Simulation summary

WC-type MoP, -2% (0001) biaxial strain | DFT-PBEsol | density of states within about 0.2 eV of the Fermi energy 0.358 states/eV per atom | mean carrier speed at the Fermi energy 6.677 10⁵ m/s | ΔE vs. the undeformed cell 14.44 meV per atom | average in-plane normal stress (+ tensile, − compressive) -8.175 GPa